When Y/Cl co-substituted rutile TiO2 (1 Ti-site Y and 1 O-site Cl per 8 f.u.) (space group Cm, lowest-energy configuration sampled, fully relaxed at zero pressure) is calculated with r2SCAN+rVV10 (remark: not checked against measurements; its symmetry isn't settled), the effective coordination number (ECoN) of Y is 5.9, the maximum displacement d_max of Y from its ideal site is 0.14 Å, the maximum displacement d_max of O from its ideal site is 0.33 Å and the maximum displacement d_max of Cl from its ideal site is 0.05 Å.
We ran HSE06 on r2SCAN geometries on an O atom (bonded to 2 In, 1 Ga and 1 Zn at 2.02 to 2.25 Å) in In-Ga-Zn oxide (amorphous, 2:1:3 metal atomic ratio) (melt-quench model no. 2, without defects) (remark: such values missed their lab check; a learned potential made the glass) and found that its nuclear quadrupole coupling constant C_Q of ¹⁷O is -1.91 MHz.
When interstitial Zn in α-Al2O3 [R-3c] (charge +2, no free-carrier scattering, 1e20 defects/cm³) is calculated with r2SCAN + T-matrix and Boltzmann transport (remark: this method missed its lab check on dopants that give free carriers; the defect's scattering is probably a little low), the average phonon-defect relaxation rate 1/τ at 2 THz, force-constant change only is 0.99 ns⁻¹, the average phonon-defect relaxation rate 1/τ at 3 THz, force-constant change only is 5.3 ns⁻¹, the average phonon-defect relaxation rate 1/τ at 4 THz, force-constant change only is 18 ns⁻¹, the average phonon-defect relaxation rate 1/τ at 6 THz, force-constant change only is 150 ns⁻¹, the average phonon-defect relaxation rate 1/τ at 8 THz, force-constant change only is 190 ns⁻¹ and the average phonon-defect relaxation rate 1/τ at 12 THz, force-constant change only is 190 ns⁻¹.
When an O atom (bonded to 1 Hf at 2.04 Å and 3 Ti at 2.13 to 2.14 Å; 1.2 Å outside the electrode's outer plane that the polarization points towards) in a stack of orthorhombic Hf0.5Zr0.5O2 between TiN(111) electrodes with 5.6 more O per nm² is calculated with PBEsol ΔSCF on r2SCAN geometries (remark: atoms' shifts narrowly missed their lab check; one small model of the interface; the oxide has a head-to-head domain wall; the oxide's binding energies are probably too high), the Fermi-level-referenced O 1s binding energy (calibrated with one measured line) is 531.42 eV.